First-principles data

compound  space group  case  functional  maximum dynamically screened moment of a d shell in the paramagnetic state [μB]  highest instantaneous on-site magnetic moment of the d electrons [μB]
MnFe3Si4  R3  Ge substituting for Si (next to 6 Fe, 1 Mn and 6 Si), 1 in 16  PBEsol+DMFT  0.567  1.893